Calculated properties

r2SCAN+rVV10 run on W_Hf substitutional defect near the interface of amorphous HfO2 on 1L WS2, 2.8 Å deep in the a-HfO2 layer measured from interface 1, bonded to 6 O (remark: one site in one model; one charge is only metastable; not converged with the cell's size; the same calculation in HSE06 missed its lab check) finished: (+2/+1) charge transition level above the VBM of monolayer WS2 = 1.84 eV